Simulation summary

(11-20)-oriented Ca3Mg4Y2 surface [P-3m1], 11.0-Å-thick slab; HISS (remark: doubtful: it includes the strain energy of another functional's geometry); surface energy 0.74 J/m2
CoCl3 [P-31m], freestanding sheet, N = 2 layers; r2SCAN+rVV10; ionization energy 7.13 eV
AgCuF6 [R-3]; HSE (remark: doubtful: it includes the strain energy of another functional's geometry); formation energy -1.18 eV/atom
L12 VRh3, Ag_Rh, 1/24 substitution; GGA-PBEsol; density of states within about 0.4 eV of the Fermi level 0.786 states/eV per atom
Hf5Al2N3 [R-3m], Co_Al, 1/8 substitution; r²SCAN; density of states within about 0.4 eV of the Fermi level 0.336 states/eV per atom; spin polarisation near the Fermi level 2.77 %; net spin moment of the cell 2.267 μB; largest spin moment on one atom 1.997 μB
AgBC4N4 [P-43m], Ti_Ag, 1/4 substitution; r²SCAN; theoretical widest gap near the Fermi level 2.261 eV
CaCuAs [I4_1md]; GGA-PBEsol; lowest optical phonon at the zone centre (negative if imaginary) 90.70 cm⁻¹
D019 Co3Pt [P63/mmc], (0001) surface, 8.2 Å film; GGA-PBEsol; work function 5.23 eV
(10-10)-oriented Au2Cu3In surface [P-62m], 4.2-Å-thick slab; HSE (remark: doubtful); density of states within about 0.2 eV of the Fermi level 0.188 states/eV per atom
PbCdSnS3 [P3m1]; GGA-PBEsol; lowest optical phonon at the zone centre (negative if imaginary) 55.10 cm⁻¹
Ti3Zr2C2N3 [C2/m]; MACE-MPA-0 (machine-learned potential) (remark: without LO-TO splitting); highest zone-center phonon frequency 601 cm-1
(10-10)-oriented Y6AlTe2 surface [P-62m], 14.2-Å-thick slab; LDA; work function 3.31 eV
(100)-oriented Y4AsTe3 surface [I4/mmm], 15.0-Å-thick slab; GGA-PBEsol; work function 3.10 eV
Ag3Cu [P-6m2], Ni_Cu, 1/9 substitution; GGA-PBEsol; density of states within about 0.4 eV of the Fermi level 0.313 states/eV per atom
(100)-oriented V10Mn surface [C2/m], 13.7-Å-thick slab; HSE; work function 3.86 eV
TiVO4 [P2_1/m]; GGA-PBEsol; volume 15.9 Å³/atom
Cr2NiB2 [P4/mbm], neutral Cr-on-Ni antisite, 40-atom cell, from the pure elements; LDA (remark: doubtful: it includes the strain energy of another functional's geometry); formation energy -0.34 eV
Ta3In [Pm-3n]; GGA-PBEsol; density of states within about 0.4 eV of the Fermi level 1.223 states/eV per atom
Au3In4Sn2 [I-4m2]; PET-OMat-S (machine-learned potential) (remark: without LO-TO splitting); highest zone-center phonon frequency 129 cm-1
Nb2Mo3Si10 [Fmmm]; GGA-PBEsol; density of states within about 0.4 eV of the Fermi level 0.246 states/eV per atom; shear modulus (Hill average) 162.2 GPa; Young's modulus (Hill average) 384.4 GPa; Poisson's ratio (Hill average) 0.185; longitudinal speed of sound in a polycrystal 8.311 km/s; transverse speed of sound in a polycrystal 5.165 km/s
Fe13Si3 [Pm-3m], neutral C interstitial, 32-atom cell, Fe-rich; MACE-MPA-0 (machine-learned potential); formation energy 0.94 eV
(001)-oriented MnBiSe2Br surface [Pnma], 12.7-Å-thick slab; r²SCAN (remark: not the ground state); ionization energy 4.48 eV
Ga3Al4N7 [Cm]; GW (G0W0 from r2SCAN); theoretical widest gap near the Fermi level 4.512 eV; theoretical gap between filled and empty levels 4.512 eV
(010)-oriented Ca2Zn3In surface [Cm], 6.8-Å-thick slab; HSE; work function 3.65 eV